Calculated properties

* Zr₂V₃Si₄ (space group P2₁/c, no. 14): r²SCAN incompressibility 176 GPa
* Cs₂RbBAs₂ (space group C2/c, no. 15): r²SCAN+rVV10 incompressibility 17 GPa